Simulation summary

Rb2WF4Cl2 in C2/m, (010) surface, 6.2 Å film; HSE (remark: doubtful: this k-mesh is coarse for a metal); CBM depth below vacuum 2.04 eV
Zr₂HfSiC₄ in P3m1, #156, (112̄0) surface, film 8.6 angstroms in thickness; HSE; CBM depth below vacuum 2.29 eV
Ba2AuP, (110) film, about 8 Å thick (on the ordered crystal's own axes), with As for the outermost P; HISS; CBM depth below vacuum 2.52 eV
Hf3S3Se2Te in R3, sheet, 1 layer; LDA+SOC; CBM depth below vacuum 5.15 eV
SnAg₂Sc₂S₆ in C2/m, #12, (010) surface, film 5.6 angstroms in thickness; HSEsol; CBM depth below vacuum 3.72 eV
Sc₂S₂BrI in Pmm2, #25, 2D form, 2-layer; HSEsol (remark: doubtful); CBM depth below vacuum 4.04 eV
MnSr₃N₃ in P6₃/m, #176, (0001) surface, film 10.4 angstroms in thickness; HSE (remark: doubtful); CBM depth below vacuum 2.59 eV
PtHf₃S₈, neutral S monovacancy (V_S) (site 2 of 4) in a sheet, 36-atom supercell; HLE16; CBM depth below vacuum 6.52 eV
ZnCd₃S₃Te in R3m, #160, (112̄0) surface, film 4.1 angstroms in thickness; PBEsol+D3(BJ); CBM depth below vacuum 4.62 eV
YAgSe2 in P-421m, (100) surface, 16.6 Å film; r²SCAN; CBM depth below vacuum 4.48 eV
Be₂MgP₂ in P3̄m1, #164, (112̄0) surface, film 9.1 angstroms in thickness; GGA-PBEsol; CBM depth below vacuum 4.01 eV
Sn₂Ge₃SeTe₄ in R3m, #160, (112̄0) surface, film 8.5 angstroms in thickness; r²SCAN; CBM depth below vacuum 4.03 eV